## CrMoB2 in I41md
DFT-r2SCAN results
formation enthalpy: -0.45 eV per atom